DFT results

## polar orthorhombic (Pca21) ZrO2 with Ga on 6.25% of the cation sites and compensating vacancies on 1.56% of the O sites, (001) film at +3% biaxial strain, one quasi-random Zr30Ga2O63 cell, lowest unconstrained path found for polarization reversal in 32 formula units
r²SCAN+rVV10 results
remark: the polar phase is strongly distorted
V‡ per cation site: 35.21 Å³
computed electronic band gap (at the transition state): 3.98 eV

## ZrO<sub>2</sub> in the polar orthorhombic phase (space group Pca2_1, No. 29) with uncompensated V_O on 3.12% of O sites, (111) film at 0% biaxial strain, Zr32O62 cell, lowest unconstrained path found for polarization reversal in 32 formula units
r²SCAN+rVV10 results
V‡ per cation site: 33.88 Å³
computed electronic band gap (at the transition state): 1.32 eV